{"formula": "Ag2CdGeTeS3", "sg": "P1", "xc": "r2SCAN+D3(BJ)", "remark": "doubtful: it includes the strain energy of another functional's geometry", "ΔH_mix relative to Ag2CdGeTe4 (I-4) and Ag2CdGeS4 (I-4) [meV atom⁻¹]": 19.00}